First-principles data

CO2-III (Cmce) was studied in mBEEF (remark: doubtful: it includes the strain energy of another functional's geometry), where its relative total energy (Pa$\bar{3}$ phase taken as zero) equals 8.22 meV atom⁻¹.